Relaxed structures from a DFT study of interstitial O at the Frank partial of vacancy type in Si (Fd-3m)

They can include metastable forms and reference structures, such as a clean host or a free molecule. Learned potentials proposed many of the starting structures, and made any amorphous part.

The defect in the dipole's cell (OSi616), relaxed in r2SCAN:
617
Lattice="21.269 -20.057 -2.2998 19.0102 20.057 1.6686 0 0 15.3992" pbc="T T T"
Si 31.865 -7.053 -0.554
Si 34.041 -6.048 -0.585
Si 34.052 -3.652 -0.608
Si 29.583 -3.128 -0.602
Si 36.285 -2.788 -0.618
Si 23 -13.382 -0.36
Si 23.031 -11.029 -0.364
Si 29.717 -10.593 -0.445
Si 25.259 -10.156 -0.392
Si 25.292 -7.796 -0.392
Si 20.74 -7.295 -0.355
Si 27.481 -6.789 -0.431
Si 27.508 -4.41 -0.415
Si 22.934 -4.212 -0.357
Si 18.596 -1.136 -0.364
Si 18.441 -17.277 -0.337
Si 20.714 -16.523 -0.345
Si 20.744 -14.172 -0.34
Si 16.187 -13.323 -0.302
Si 16.202 -10.961 -0.294
Si 18.483 -10.341 -0.328
Si 18.5 -8.022 -0.335
Si 14.02 -6.884 -0.294
Si 20.732 -4.988 -0.35
Si 14.037 -4.55 -0.329
Si 16.342 -4.171 -0.343
Si 22.786 -1.93 -0.28
Si 27 1.558 -0.254
Si 11.761 -9.72 -0.197
Si 11.73 -7.331 -0.165
Si 24.901 -1.1 -0.208
Si 7.362 -6.056 -0.087
Si 24.768 1.161 -0.148
Si 7.395 -3.637 -0.044
Si 9.664 -2.888 -0.048
Si 2.822 -0.38 0.044
Si 7.314 0.439 0.131
Si 9.549 -0.349 0.241
Si 30.714 0.357 1.111
O 27.89 1.144 1.082
Si 32.948 -0.435 1.213
Si 30.74 -3.894 1.322
Si 32.917 -2.871 1.316
Si 13.178 -1.37 1.277
Si 39.706 -0.378 1.306
Si 37.458 0.395 1.285
Si 30.725 -6.322 1.371
Si 15.456 -1.139 1.434
Si 30.616 2.89 1.366
Si 32.882 3.653 1.365
Si 32.923 6.072 1.405
Si 26.372 -13.253 1.538
Si 26.4 -10.876 1.527
Si 28.58 -9.876 1.486
Si 28.617 -7.486 1.482
Si 24.128 -7.137 1.543
Si 26.318 -3.864 1.542
Si 15.427 1.127 1.531
Si 28.557 7.345 1.482
Si 28.524 9.735 1.514
Si 21.865 -17.285 1.577
Si 24.123 -16.487 1.57
Si 17.321 -14.126 1.614
Si 24.145 -14.124 1.562
Si 19.598 -13.423 1.59
Si 19.626 -11.083 1.591
Si 21.88 -10.314 1.566
Si 15.11 -10.099 1.638
Si 21.9 -7.982 1.566
Si 15.108 -7.754 1.626
Si 17.397 -7.243 1.592
Si 17.42 -4.945 1.583
Si 24.126 -4.81 1.56
Si 19.638 -4.226 1.578
Si 12.967 -3.658 1.594
Si 19.614 -1.92 1.568
Si 21.759 -1.148 1.631
Si 17.533 1.95 1.605
Si 23.945 4.194 1.648
Si 26.251 4.558 1.617
Si 26.268 6.895 1.605
Si 21.786 8.041 1.649
Si 21.802 10.36 1.646
Si 24.083 10.981 1.61
Si 24.097 13.343 1.622
Si 12.836 -10.653 1.71
Si 26.108 -1.573 1.729
Si 21.709 1.152 1.687
Si 17.356 4.228 1.677
Si 12.773 4.422 1.739
Si 19.556 5.007 1.665
Si 19.548 7.314 1.672
Si 14.992 7.808 1.713
Si 15.025 10.168 1.716
Si 17.253 11.044 1.685
Si 17.284 13.396 1.683
Si 19.539 14.188 1.661
Si 19.568 16.539 1.67
Si 21.841 17.293 1.66
Si 8.416 -7.002 1.821
Si 10.66 -6.373 1.785
Si 10.663 -3.954 1.835
Si 23.851 1.926 1.797
Si 12.803 6.8 1.754
Si 10.569 10.599 1.769
Si 3.98 -3.551 1.909
Si 6.251 -2.803 1.898
Si 3.998 2.803 1.945
Si 10.693 3.146 1.933
Si 6.232 3.663 1.936
Si 6.243 6.057 1.911
Si 8.421 7.059 1.878
Si 6.198 -0.389 2.029
Si 3.962 0.409 1.98
Si 10.566 0.68 2.223
Si 27.751 0.029 2.302
Si 29.814 -0.739 3.044
Si 12.603 -0.121 3.143
Si 34.055 -3.655 3.243
Si 36.287 -2.789 3.232
Si 36.321 -0.394 3.197
Si 34.083 0.399 3.154
Si 31.865 -7.052 3.297
Si 34.042 -6.049 3.266
Si 29.632 -3.178 3.268
Si 34.031 2.816 3.272
Si 36.302 3.567 3.263
Si 29.627 3.955 3.329
Si 31.868 7.014 3.347
Si 29.717 -10.594 3.405
Si 27.486 -6.794 3.423
Si 27.522 -4.416 3.442
Si 16.454 -1.902 3.379
Si 29.625 6.379 3.381
Si 18.443 -17.277 3.513
Si 20.716 -16.523 3.505
Si 20.745 -14.172 3.51
Si 23 -13.382 3.49
Si 16.187 -13.325 3.547
Si 23.031 -11.03 3.486
Si 18.482 -10.342 3.521
Si 25.26 -10.157 3.458
Si 18.498 -8.024 3.514
Si 25.294 -7.798 3.46
Si 20.738 -7.298 3.495
Si 20.73 -4.991 3.5
Si 14.036 -4.551 3.52
Si 16.341 -4.171 3.506
Si 22.931 -4.216 3.493
Si 18.596 -1.137 3.482
Si 18.538 1.163 3.532
Si 14.218 1.583 3.45
Si 25.177 7.771 3.532
Si 25.174 10.116 3.525
Si 27.448 10.666 3.456
Si 16.201 -10.962 3.555
Si 14.019 -6.885 3.556
Si 22.76 -1.936 3.562
Si 24.871 -1.115 3.639
Si 20.679 1.937 3.594
Si 27.325 3.648 3.551
Si 13.972 3.868 3.638
Si 20.65 4.243 3.585
Si 16.16 4.821 3.612
Si 22.868 4.964 3.575
Si 16.159 7.148 3.63
Si 22.888 7.262 3.57
Si 18.385 7.997 3.602
Si 18.404 10.329 3.604
Si 13.884 10.887 3.646
Si 20.658 11.1 3.576
Si 13.912 13.264 3.637
Si 20.685 13.439 3.581
Si 16.139 14.138 3.611
Si 22.962 14.143 3.555
Si 16.161 16.501 3.606
Si 18.417 17.302 3.597
Si 11.761 -9.721 3.652
Si 11.73 -7.332 3.684
Si 24.835 1.151 3.749
Si 11.667 7.495 3.691
Si 11.705 9.884 3.688
Si 7.361 -6.055 3.762
Si 7.395 -3.637 3.806
Si 9.664 -2.888 3.801
Si 9.561 6.325 3.802
Si 2.822 -0.379 3.893
Si 0.576 0.395 3.87
Si 7.367 2.876 3.864
Si 9.548 3.894 3.851
Si 7.314 0.44 3.98
Si 27.101 1.38 4.039
Si 9.548 -0.349 4.09
Si 30.784 0.345 4.977
Si 13.177 -1.37 5.125
Si 33.006 -0.433 5.075
Si 37.461 0.395 5.134
Si 30.733 -6.335 5.235
Si 30.76 -3.914 5.197
Si 32.931 -2.872 5.172
Si 39.708 -0.378 5.155
Si 30.628 2.894 5.218
Si 32.894 3.65 5.217
Si 28.581 -9.879 5.338
Si 28.62 -7.491 5.336
Si 15.455 -1.139 5.282
Si 32.924 6.07 5.256
Si 28.555 7.344 5.329
Si 21.865 -17.286 5.427
Si 24.123 -16.487 5.42
Si 24.145 -14.124 5.412
Si 19.599 -13.422 5.44
Si 26.373 -13.254 5.389
Si 19.626 -11.084 5.441
Si 26.401 -10.878 5.378
Si 21.88 -10.315 5.416
Si 21.899 -7.983 5.415
Si 17.396 -7.244 5.442
Si 24.126 -7.137 5.392
Si 17.417 -4.946 5.432
Si 24.124 -4.811 5.409
Si 19.635 -4.227 5.427
Si 26.315 -3.864 5.388
Si 12.966 -3.658 5.443
Si 19.607 -1.922 5.417
Si 15.425 1.127 5.38
Si 26.265 6.898 5.449
Si 28.524 9.733 5.363
Si 17.323 -14.125 5.464
Si 15.11 -10.099 5.488
Si 15.107 -7.754 5.475
Si 21.748 -1.148 5.48
Si 21.679 1.152 5.533
Si 17.532 1.95 5.452
Si 17.355 4.229 5.526
Si 23.944 4.189 5.5
Si 26.251 4.562 5.467
Si 19.555 5.007 5.513
Si 19.546 7.314 5.521
Si 21.785 8.042 5.497
Si 21.801 10.36 5.494
Si 17.252 11.044 5.534
Si 24.083 10.981 5.457
Si 24.097 13.342 5.47
Si 17.283 13.396 5.532
Si 19.538 14.189 5.51
Si 19.567 16.539 5.518
Si 21.84 17.295 5.509
Si 12.836 -10.652 5.559
Si 10.659 -6.373 5.634
Si 26.066 -1.58 5.578
Si 23.816 1.921 5.634
Si 12.772 4.422 5.588
Si 12.802 6.8 5.603
Si 14.991 7.809 5.562
Si 15.025 10.168 5.565
Si 10.569 10.6 5.619
Si 8.416 -7.001 5.67
Si 10.663 -3.953 5.684
Si 6.251 -2.802 5.748
Si 8.421 7.058 5.728
Si 3.979 -3.548 5.758
Si 3.961 0.409 5.83
Si 3.997 2.802 5.795
Si 10.692 3.146 5.782
Si 6.232 3.662 5.785
Si 6.243 6.057 5.761
Si 6.198 -0.388 5.879
Si 27.684 0.108 5.958
Si 10.566 0.679 6.072
Si 29.741 -0.68 6.824
Si 12.603 -0.123 6.993
Si 34.109 0.403 7.016
Si 34.046 -6.05 7.118
Si 34.061 -3.655 7.099
Si 29.602 -3.148 7.1
Si 36.293 -2.789 7.085
Si 36.338 -0.395 7.056
Si 34.038 2.817 7.126
Si 36.306 3.568 7.114
Si 31.872 -7.061 7.156
Si 16.449 -1.902 7.229
Si 29.623 3.963 7.178
Si 29.625 6.385 7.229
Si 31.868 7.016 7.196
Si 23.001 -13.382 7.34
Si 23.031 -11.03 7.336
Si 29.718 -10.596 7.257
Si 25.26 -10.157 7.308
Si 25.293 -7.798 7.309
Si 20.736 -7.299 7.344
Si 27.484 -6.794 7.272
Si 20.727 -4.992 7.349
Si 27.515 -4.416 7.288
Si 22.927 -4.215 7.341
Si 18.59 -1.136 7.332
Si 14.215 1.582 7.298
Si 27.447 10.667 7.305
Si 18.445 -17.276 7.365
Si 20.717 -16.522 7.356
Si 20.745 -14.172 7.36
Si 16.187 -13.324 7.397
Si 16.2 -10.962 7.405
Si 18.482 -10.342 7.371
Si 18.497 -8.024 7.364
Si 14.019 -6.884 7.405
Si 14.035 -4.55 7.37
Si 16.34 -4.172 7.356
Si 22.744 -1.936 7.413
Si 18.529 1.163 7.384
Si 20.668 1.938 7.446
Si 27.316 3.671 7.4
Si 20.646 4.244 7.434
Si 22.864 4.965 7.423
Si 22.885 7.263 7.418
Si 25.174 7.774 7.376
Si 25.173 10.119 7.372
Si 20.656 11.102 7.424
Si 20.684 13.441 7.429
Si 22.96 14.146 7.401
Si 18.419 17.302 7.447
Si 11.761 -9.719 7.501
Si 11.73 -7.33 7.534
Si 24.849 -1.11 7.486
Si 13.971 3.868 7.487
Si 16.159 4.821 7.46
Si 16.157 7.148 7.479
Si 11.668 7.494 7.542
Si 18.383 7.998 7.45
Si 11.706 9.884 7.538
Si 18.403 10.33 7.453
Si 13.885 10.886 7.497
Si 13.913 13.263 7.488
Si 16.14 14.137 7.462
Si 16.162 16.501 7.457
Si 7.362 -6.054 7.612
Si 24.817 1.156 7.579
Si 7.395 -3.635 7.655
Si 9.664 -2.887 7.651
Si 2.823 -0.38 7.743
Si 0.576 0.394 7.721
Si 7.367 2.876 7.714
Si 9.549 3.893 7.701
Si 9.562 6.325 7.652
Si 7.314 0.44 7.83
Si 27.094 1.389 7.773
Si 9.549 -0.348 7.94
Si 30.744 0.359 8.798
Si 32.978 -0.428 8.905
Si 30.741 -3.889 9.032
Si 32.921 -2.866 9.017
Si 13.179 -1.37 8.977
Si 39.712 -0.378 9.01
Si 37.468 0.396 8.992
Si 30.727 -6.32 9.077
Si 15.457 -1.139 9.135
Si 30.622 2.902 9.066
Si 32.891 3.652 9.066
Si 32.923 6.071 9.105
Si 26.373 -13.253 9.238
Si 26.401 -10.877 9.227
Si 28.581 -9.878 9.187
Si 28.619 -7.488 9.184
Si 24.125 -7.135 9.241
Si 26.311 -3.857 9.233
Si 15.419 1.127 9.229
Si 28.554 7.349 9.177
Si 28.523 9.738 9.212
Si 21.866 -17.285 9.278
Si 24.123 -16.487 9.27
Si 17.321 -14.125 9.314
Si 24.145 -14.124 9.262
Si 19.598 -13.422 9.29
Si 19.625 -11.084 9.291
Si 21.879 -10.314 9.265
Si 15.11 -10.098 9.338
Si 21.898 -7.982 9.265
Si 15.107 -7.753 9.325
Si 17.396 -7.244 9.292
Si 17.417 -4.946 9.282
Si 24.122 -4.808 9.256
Si 19.634 -4.227 9.277
Si 12.967 -3.657 9.294
Si 19.598 -1.921 9.268
Si 21.737 -1.147 9.33
Si 17.523 1.95 9.302
Si 23.937 4.193 9.349
Si 26.242 4.577 9.313
Si 26.262 6.911 9.294
Si 21.781 8.045 9.344
Si 21.799 10.363 9.342
Si 24.079 10.992 9.299
Si 24.095 13.35 9.316
Si 12.837 -10.649 9.409
Si 26.063 -1.57 9.411
Si 21.679 1.153 9.378
Si 17.352 4.229 9.375
Si 12.773 4.422 9.438
Si 19.55 5.01 9.36
Si 19.544 7.316 9.37
Si 14.992 7.808 9.413
Si 15.025 10.168 9.416
Si 17.253 11.044 9.384
Si 17.284 13.396 9.383
Si 19.539 14.189 9.361
Si 19.568 16.539 9.369
Si 21.841 17.293 9.36
Si 8.417 -6.998 9.52
Si 10.66 -6.37 9.484
Si 10.663 -3.952 9.534
Si 23.817 1.924 9.476
Si 12.803 6.8 9.454
Si 10.571 10.594 9.474
Si 3.98 -3.55 9.61
Si 6.251 -2.802 9.598
Si 3.998 2.802 9.645
Si 10.693 3.146 9.633
Si 6.233 3.662 9.636
Si 6.243 6.056 9.611
Si 8.421 7.057 9.579
Si 6.198 -0.389 9.729
Si 27.684 0.128 9.713
Si 3.961 0.408 9.681
Si 10.567 0.68 9.922
Si 29.717 -0.666 10.658
Si 12.603 -0.122 10.845
Si 34.052 -3.651 10.946
Si 29.592 -3.136 10.946
Si 36.286 -2.788 10.933
Si 36.321 -0.394 10.901
Si 34.084 0.402 10.857
Si 31.865 -7.05 11.001
Si 34.042 -6.046 10.966
Si 34.032 2.818 10.976
Si 36.303 3.568 10.964
Si 29.621 3.973 11.027
Si 31.869 7.019 11.046
Si 29.718 -10.594 11.106
Si 27.483 -6.79 11.119
Si 27.511 -4.412 11.133
Si 16.454 -1.902 11.083
Si 29.624 6.393 11.079
Si 18.441 -17.277 11.214
Si 20.715 -16.523 11.205
Si 20.744 -14.172 11.21
Si 23 -13.382 11.19
Si 16.186 -13.324 11.247
Si 23.031 -11.029 11.186
Si 18.482 -10.342 11.221
Si 25.259 -10.156 11.157
Si 18.497 -8.023 11.214
Si 25.292 -7.796 11.157
Si 20.736 -7.298 11.194
Si 20.728 -4.991 11.199
Si 14.037 -4.549 11.22
Si 16.342 -4.171 11.207
Si 22.927 -4.213 11.19
Si 18.596 -1.136 11.189
Si 18.524 1.163 11.23
Si 14.218 1.582 11.153
Si 27.312 3.69 11.234
Si 25.165 7.805 11.209
Si 25.168 10.14 11.213
Si 27.448 10.671 11.155
Si 16.2 -10.962 11.255
Si 14.021 -6.883 11.256
Si 22.741 -1.934 11.258
Si 24.845 -1.109 11.324
Si 20.659 1.94 11.286
Si 13.972 3.868 11.339
Si 20.64 4.246 11.281
Si 16.16 4.821 11.312
Si 22.854 4.972 11.269
Si 16.159 7.148 11.33
Si 22.882 7.269 11.265
Si 18.384 7.997 11.302
Si 18.404 10.329 11.304
Si 13.886 10.886 11.348
Si 20.658 11.101 11.275
Si 13.915 13.263 11.34
Si 20.685 13.44 11.28
Si 16.141 14.137 11.313
Si 22.962 14.143 11.254
Si 16.164 16.5 11.31
Si 18.421 17.301 11.299
Si 11.764 -9.715 11.351
Si 11.731 -7.327 11.384
Si 24.814 1.157 11.417
Si 11.669 7.492 11.393
Si 11.707 9.881 11.392
Si 7.362 -6.055 11.463
Si 7.395 -3.636 11.506
Si 9.664 -2.887 11.501
Si 27.092 1.4 11.538
Si 9.562 6.324 11.503
Si 2.824 -0.38 11.595
Si 0.577 0.394 11.574
Si 7.368 2.876 11.564
Si 9.549 3.893 11.552
Si 7.314 0.439 11.68
Si 9.549 -0.349 11.79
Si 30.722 0.36 12.648
Si 13.178 -1.37 12.827
Si 32.962 -0.426 12.756
Si 37.455 0.395 12.839
Si 30.723 -6.314 12.926
Si 30.732 -3.881 12.881
Si 32.914 -2.864 12.867
Si 39.704 -0.378 12.858
Si 30.614 2.906 12.915
Si 32.886 3.652 12.916
Si 28.58 -9.875 13.036
Si 28.617 -7.485 13.032
Si 15.456 -1.139 12.985
Si 32.922 6.072 12.955
Si 28.556 7.353 13.03
Si 21.865 -17.285 13.127
Si 24.123 -16.487 13.119
Si 24.145 -14.124 13.111
Si 19.597 -13.423 13.139
Si 26.372 -13.253 13.088
Si 19.625 -11.083 13.141
Si 26.4 -10.876 13.076
Si 21.879 -10.314 13.115
Si 21.899 -7.981 13.114
Si 17.399 -7.242 13.142
Si 24.125 -7.134 13.09
Si 17.419 -4.944 13.132
Si 24.123 -4.807 13.105
Si 19.638 -4.225 13.128
Si 26.311 -3.855 13.08
Si 12.967 -3.658 13.144
Si 19.617 -1.919 13.124
Si 15.428 1.127 13.083
Si 26.217 4.653 13.106
Si 26.252 6.964 13.12
Si 28.527 9.741 13.063
Si 17.32 -14.126 13.164
Si 15.112 -10.096 13.188
Si 15.109 -7.752 13.175
Si 26.065 -1.566 13.243
Si 21.761 -1.146 13.191
Si 21.668 1.155 13.216
Si 17.535 1.949 13.159
Si 17.354 4.228 13.227
Si 23.93 4.201 13.191
Si 19.553 5.007 13.215
Si 19.547 7.314 13.222
Si 21.785 8.043 13.198
Si 21.801 10.361 13.195
Si 17.254 11.043 13.235
Si 24.082 10.982 13.159
Si 24.097 13.344 13.171
Si 17.285 13.396 13.234
Si 19.54 14.188 13.212
Si 19.569 16.538 13.22
Si 21.842 17.293 13.211
Si 12.838 -10.647 13.258
Si 10.66 -6.372 13.335
Si 23.799 1.931 13.305
Si 12.774 4.421 13.289
Si 12.804 6.798 13.305
Si 14.993 7.808 13.264
Si 15.027 10.167 13.266
Si 10.568 10.601 13.321
Si 8.416 -7 13.371
Si 10.663 -3.953 13.385
Si 6.251 -2.803 13.448
Si 8.421 7.058 13.429
Si 3.981 -3.551 13.46
Si 27.679 0.136 13.472
Si 3.963 0.409 13.531
Si 3.998 2.802 13.495
Si 10.693 3.146 13.483
Si 6.233 3.662 13.486
Si 6.243 6.057 13.461
Si 6.199 -0.389 13.58
Si 10.566 0.68 13.772
Si 29.688 -0.651 14.518
Si 12.603 -0.121 14.694
Si 34.07 0.401 14.712
Si 36.312 -0.394 14.752
Si 34.028 2.818 14.827
Si 36.299 3.567 14.813
Si 16.454 -1.901 14.93
Si 29.618 3.97 14.879
Si 29.631 6.39 14.932
Si 31.872 7.022 14.895
Si 14.218 1.582 15.002
Si 27.284 3.813 15.004
Si 27.448 10.668 15.006
Si 18.544 1.164 15.087
Si 20.647 4.243 15.135
Si 22.863 4.967 15.124
Si 22.887 7.264 15.118
Si 25.176 7.775 15.084
Si 25.174 10.118 15.077
Si 20.658 11.1 15.126
Si 20.686 13.439 15.131
Si 22.962 14.143 15.105
Si 18.418 17.302 15.148
Si 20.688 1.936 15.151
Si 13.973 3.868 15.189
Si 16.161 4.821 15.163
Si 16.159 7.148 15.18
Si 11.668 7.494 15.241
Si 18.385 7.997 15.153
Si 11.706 9.883 15.238
Si 18.405 10.329 15.154
Si 13.885 10.887 15.196
Si 13.913 13.264 15.187
Si 16.139 14.138 15.162
Si 16.161 16.501 15.157
Si 0.575 0.394 15.421
Si 7.368 2.876 15.413
Si 9.549 3.893 15.401
Si 9.562 6.325 15.352
